Simulation summary

[HSE06 ΔSCF on r2SCAN geometries] amorphous In-Ga-Zn oxide (In:Ga:Zn = 1:2:1), defect-free (remark: such values missed their lab check; a learned potential made the glass): shift of the mean binding-energy separation E_B(O 1s) − E_B(Ga 2p) from its crystalline β-Ga2O3 value, mean of 8 quenched samples = -0.24 eV, shift in the mean O 1s − Ga 2p binding-energy difference vs. crystalline β-Ga2O3, minimum over 8 quenched samples = -0.29 eV, change in the average core-level binding-energy difference O 1s minus Ga 2p from crystalline β-Ga2O3, maximum among 8 quenched samples = -0.16 eV, between-sample variability (1 s.d.) of the shift in the mean O 1s binding energy referenced to Ga 2p, for 8 quenched samples = 0.04 eV, shift in mean E_B(O 1s) − E_B(In 3d) with respect to crystalline In2O3, mean over 8 quenched samples = 0.18 eV, shift of the mean BE(O 1s) − BE(In 3d) versus crystalline In2O3, minimum over 8 quenched samples = 0.04 eV
[HSE06 ΔSCF on r2SCAN geometries] amorphous indium gallium zinc oxide with an atomic ratio of In:Ga:Zn = 5:1:3, pristine structure (remark: such values missed their lab check; a learned potential made the glass): shift of the mean binding-energy separation E_B(O 1s) − E_B(Ga 2p) from its crystalline β-Ga2O3 value, mean of 6 quenched samples = -0.39 eV, shift in the mean O 1s − Ga 2p binding-energy difference vs. crystalline β-Ga2O3, minimum over 6 quenched samples = -0.62 eV, change in the average core-level binding-energy difference O 1s minus Ga 2p from crystalline β-Ga2O3, maximum among 6 quenched samples = -0.25 eV, between-sample variability (1 s.d.) of the shift in the mean O 1s binding energy referenced to Ga 2p, for 6 quenched samples = 0.13 eV, shift in mean E_B(O 1s) − E_B(In 3d) with respect to crystalline In2O3, mean over 6 quenched samples = -0.02 eV, shift of the mean BE(O 1s) − BE(In 3d) versus crystalline In2O3, minimum over 6 quenched samples = -0.09 eV